Q: What does hybrid DFT (HSE06) give for an As vacancy near the HfO<sub>2</sub>/In-terminated InAs(001) interface (1.9 Å into the InAs from interface 1, the upper cation-terminated (001) face of InAs against HfO<sub>2</sub>, site bonded to 4 In) (remark: one site in one model; this method missed its lab check)?
A: The isotropic In-115 hyperfine coupling constant of the atom with the largest spin density, charge state 0 is 2091.8 MHz.

Q: What does hybrid DFT (HSE06) give for V_Ga near the interface of Al<sub>2</sub>O<sub>3</sub> with the As-terminated (001) face of In<sub>0.5</sub>Ga<sub>0.5</sub>As (depth 5.4 Å into In<sub>0.5</sub>Ga<sub>0.5</sub>As from interface 1 (top As-terminated In<sub>0.5</sub>Ga<sub>0.5</sub>As(001)/Al<sub>2</sub>O<sub>3</sub> interface), bonded to 4 As) (remark: one site in one model; the defect moves or rebonds away from this site; this method missed its lab check)?
A: The isotropic In-115 hyperfine coupling constant of the atom with the largest spin density, charge state +2 is 1750.4 MHz.

Task: estimate the hybrid DFT (HSE06) result for V_As near the In<sub>0.5</sub>Al<sub>0.5</sub>As/In<sub>0.5</sub>Ga<sub>0.5</sub>As(001) interface, with the In<sub>0.5</sub>Al<sub>0.5</sub>As pseudomorphic (0.7 Å into the In0.5Ga0.5As from interface 1, at a site bonded to 1 Al + 1 Ga + 2 In) (remark: one site in one model; this method missed its lab check).
Answer: isotropic In-115 hyperfine coupling constant of the atom with the largest spin density, charge state +2 414.8 MHz

Task: estimate the hybrid DFT (HSE06) result for phosphorus vacancy near the heterointerface of pseudomorphic In<sub>0.5</sub>Ga<sub>0.5</sub>As grown on InP(001) (5.2 Å into the InP from interface 1, site bonded to 4 In) (remark: one site in one model; this method missed its lab check).
Answer: isotropic In-115 hyperfine coupling constant of the atom with the largest spin density, charge state 0 3291.8 MHz